When an O atom (bonded to 2 In, 1 Ga and 1 Zn at 1.83 to 2.40 Å) in melt-quenched amorphous InGaZnO4 (quench rate 270 K/ps) (defect-free, quenched sample 6) is calculated with r2SCAN (remark: such values missed their lab check; a learned potential made the glass), the ¹⁷O quadrupolar coupling constant C_Q is 2.47 MHz and the EFG asymmetry parameter η is 0.85.